rev-vdW-DF2 predicts that the reaction ScCp2Cl(g) + 10 SiHCl3(g) → ScSi(s) + 6 SiCl4(g) + 3 SiCl2(g) + 5 C2H2(g) + 9/2 H2(g) + HCl(g) (remark: this method missed its lab check, putting depositions too far uphill) has an electronic contribution to the reaction energy of 17.59 eV, a reaction free energy ΔG(T = 200 °C, p$_i$ = 1 bar for each gas) of 11.15 eV, a reaction free energy ΔG(T = 300 °C, p$_i$ = 1 bar for each gas) of 9.98 eV and a reaction free energy ΔG(T = 400 °C, p$_i$ = 1 bar for each gas) of 8.80 eV.